First-principles data

amorphous InGaZnO4 cooled from the melt at 3 K/ps, Ga atom (with a share of the trapped electrons; neighbours O at 1.82, 1.84 and 1.86 Å; nearest metal Ga at 2.37 Å; 1.73 Å from the defect) at an O vacancy (charge 0; the missing O was bonded to 3 Ga; nearest metals Ga at 1.7 Å, Ga at 1.9 Å, Ga at 2.4 Å, Ga at 2.8 Å and Zn at 3.3 Å)
functional: r2SCAN
remark: a learned potential made the glass
Δn_s in the atomic sphere relative to the same atom without the defect: 0.06